Computed values

Calculations on Hg(Si) in zinc-blende SiGe (an ordered alloy, charge +1, spin 3/2, about Td symmetry, nucleus: Si with 4 Ge at 2.38 to 2.40 Å, 3.96 Å from the atom with the most spin, mean of 12 alike) with DD-PBE0 on HSE06 geometries (remark: the ground state is unsure; probably depends on the cell's size; sensitive to the k-mesh) yield a net spin on the atom (in its Voronoi cell) of 0.036 electrons.
With PBEsol on HSE06 geometries, we obtain for the N(O)–N(O) center in hexagonal La2O3 (space group P-3m1) (charge -1, spin 1/2, on the O site with 6 La at a mean 2.73 Å and the O site with 4 La at a mean 2.39 Å, about Cs symmetry, nucleus: La with 6 O at 2.37 to 2.80 Å and 1 N at 2.74 Å, 2.74 Å from the atom with the most spin) (remark: this charge is never the stable one) a net spin on the atom (in its Voronoi cell) of -0.005 electrons.
Calculations on arsenic substituting for silicon complexed with vanadium substituting for silicon in 4H-SiC (space group P6_3mc) (4H polytype, charge +1, spin 1/2, on the hexagonal site of Si and the quasi-cubic site of Si, about Cs symmetry, nucleus: Si with 4 C at 1.86 to 1.89 Å, 3.11 Å from the atom with the most spin, mean of 2 alike) with HSE06 hybrid DFT yield a net spin on the atom (in its Voronoi cell) of 0.008 electrons, a net s spin on the atom (in its PAW sphere) of 0.003 electrons, a net p spin on the atom (in its PAW sphere) of 0.005 electrons and a net d spin on the atom (in its PAW sphere) of -0.001 electrons.
With r2SCAN on HSE06 geometries, we obtain for W(i) in corundum (Al2O3) (charge +2, spin 1, about S6 symmetry, nucleus: W with 6 O at 2.08 Å and 2 Al at 2.31 Å, part of the defect and with the most spin) a net spin on the atom (in its Voronoi cell) of 1.433 electrons.
Calculations on the N(O)–Y(Hf) center in HfZrO4 (space group Pc) (polar orthorhombic phase, Hf and Zr in alternate (001) planes, charge +3, spin 1/2, on the O site with 2 Hf and 1 Zr at a mean 2.11 Å, about C1 symmetry, nucleus: Hf with 7 O at 2.07 to 2.34 Å, 3.19 Å from the atom with the most spin) with HSE06 hybrid DFT yield a net spin on the atom (in its Voronoi cell) of 0.008 electrons, a net s spin on the atom (in its PAW sphere) of 0.001 electrons, a net p spin on the atom (in its PAW sphere) of 0.001 electrons and a net d spin on the atom (in its PAW sphere) of 0.004 electrons.
Calculations on the Ga(Si)–Co(i) center in diamond cubic Si (charge 0, spin 1, about C3v symmetry, nucleus: Si with 3 Si at 2.35 to 2.36 Å, 1 Ga at 2.45 Å and 1 Co at 2.72 Å, 2.72 Å from the atom with the most spin, mean of 3 alike) with r2SCAN on HSE06 geometries yield a net spin on the atom (in its Voronoi cell) of 0.010 electrons.
Calculations on the Mg(Si)–Ti(Si) center in beta-Si3N4 (space group P6_3/m) (charge -1, spin 1/2, about C1 symmetry, nucleus: Si with 4 N at 1.73 to 1.74 Å, 3.33 Å from the atom with the most spin) with DD-PBE0 on HSE06 geometries yield a net spin on the atom (in its Voronoi cell) of 0.000 electrons.
With r2SCAN on HSE06 geometries, we obtain for the C(O)–Ge(Ga) center in monoclinic Ga2O3 (charge 0, spin 1/2, on the Ga site with 4 O at a mean 1.84 Å and the O site with 3 Ga at a mean 1.87 Å, about C1 symmetry, nucleus: C with 1 Ge at 1.83 Å and 2 Ga at 1.89 to 1.93 Å, part of the defect and with the most spin) a net spin on the atom (in its Voronoi cell) of 0.811 electrons.
Calculations on the F(O)–Va(O) center in cubic Y2O3 (space group Ia-3) (charge 0, spin 1/2, about C1 symmetry, nucleus: Y with 4 O at 2.22 to 2.35 Å and 1 F at 2.58 Å, with the most spin) with PBEsol on HSE06 geometries yield a net spin on the atom (in its Voronoi cell) of 0.273 electrons.
With PBEsol on HSE06 geometries, we obtain for Ir on Si's site in alpha-quartz SiO2 (space group P3221) (charge -1, spin 1, about C2 symmetry, nucleus: Ir with 4 O at 1.94 to 1.95 Å, part of the defect and with the most spin) a net spin on the atom (in its Voronoi cell) of 1.314 electrons.
With r2SCAN on HSE06 geometries, we obtain for S on O's site next to S on O's site in monoclinic HfO2 (space group P21/c) (charge -1, spin 1/2, on the O site with 3 Hf at a mean 2.08 Å and the O site with 3 Hf at a mean 2.08 Å, about C1 symmetry, nucleus: S with 4 Hf at 2.43 to 2.89 Å and 4 O at 2.65 to 2.74 Å, part of the defect, 2.45 Å from the atom with the most spin) a net spin on the atom (in its Voronoi cell) of 0.008 electrons.
Calculations on the Y(Al)–Y(Al) center in wurtzite AlN (charge -1, spin 1/2, about Cs symmetry, nucleus: Al with 4 N at 1.79 to 1.92 Å, 3.28 Å from the atom with the most spin) with r2SCAN on HSE06 geometries yield a net spin on the atom (in its Voronoi cell) of 0.004 electrons.
With PBEsol on HSE06 geometries, we obtain for the F(O)–Sc(Mg) center in MgO (space group Fm-3m) (charge 0, spin 1, about Cs symmetry, nucleus: Sc with 5 O at 2.19 to 2.26 Å and 1 F at 2.34 Å, part of the defect and with the most spin) (remark: the ground state is unsure; not a gapped ground state in this method) a net spin on the atom (in its Voronoi cell) of 0.794 electrons.
With DD-PBE0 on HSE06 geometries, we obtain for W(i) in zinc-blende GaAs (space group F-43m) (charge +3, spin 3/2, about Td symmetry, nucleus: Ga with 4 As at 2.43 to 2.51 Å, 4.73 Å from the atom with the most spin, mean of 12 alike) a net spin on the atom (in its Voronoi cell) of 0.006 electrons.
Calculations on Ru(Ti) in tetragonal SrTiO3 (charge 0, spin 1, about C1 symmetry, nucleus: Sr with 12 O at 2.65 to 2.87 Å, 3.39 Å from the atom with the most spin) with HSE06 hybrid DFT (remark: some of the distortion may be the host's own) yield a net spin on the atom (in its Voronoi cell) of 0.001 electrons.
With PBEsol on HSE06 geometries, we obtain for the Li(Ga)–F(i) center in wurtzite GaN (space group P6_3mc) (charge -2, spin 1/2, about Cs symmetry, nucleus: F with 1 Li at 1.76 Å, part of the defect, 2.18 Å from the atom with the most spin) a net spin on the atom (in its Voronoi cell) of 0.106 electrons.